Simulation summary

A Bi atom occupying a C lattice site in 3C-carborundum (q = +1, without phonon-carrier scattering) was studied in PBEsol (partly with r²SCAN force constants) + T-matrix and Boltzmann transport (remark: the same calculation in r2SCAN missed its lab check on dopants that give free carriers; the defect's scattering is probably a little low), where its critical defect concentration for a 10% drop in κ_L at 300 K equals 2e+18 cm⁻³ and its critical defect concentration for a 50% drop in κ_L at 300 K equals 3.2e+19 cm⁻³.
Cr on Al's site in wurtzite AlN (P63mc) (charge +1, 2 unpaired electrons, no free-carrier scattering, averaged over directions) was studied in PBEsol (partly with r²SCAN force constants) + T-matrix and Boltzmann transport (remark: the same calculation in r2SCAN missed its lab check on dopants that give free carriers; the defect's scattering is probably a little low; leaves out scattering by the defect's spin or reorientation), where its critical defect concentration for a 10% drop in κ_L at 300 K equals 1.2e+19 cm⁻³ and its critical defect concentration for a 50% drop in κ_L at 300 K equals 1.8e+20 cm⁻³.
Within r²SCAN + T-matrix and Boltzmann transport, the Si interstitial in cubic diamond (carbon) (q = -1, 1 unpaired spin, without phonon-carrier scattering) (remark: this method missed its lab check on dopants that give free carriers; leaves out scattering by the defect's spin or reorientation) is found to have a critical defect concentration for a 10% drop in κ_L at 300 K of 1.2e+18 cm⁻³ and a critical defect concentration for a 50% drop in κ_L at 300 K of 1.8e+19 cm⁻³.
Within PBEsol (partly with r²SCAN force constants) + T-matrix and Boltzmann transport, a S atom occupying an O lattice site in IGZO (R3m, #160) (direction-averaged, neutral defects on Ga1Zn3-coordinated oxygen sites of the ordered structure) (remark: the same calculation in r2SCAN missed its lab check; the real, disordered material conducts heat much less well) is found to have a critical defect concentration for a 10% drop in κ_L at 300 K of 7.2e+19 cm⁻³.